First-principles data

Compound	Symmetry	Case	Functional	Result
AgBaBiSe3	Cmcm	-	r2SCAN+rVV10	formation enthalpy -1.04 eV per atom
AsPSiZn	Cc	(22-3) face	DFT-r2SCAN	γ_surf 0.91 J/m^2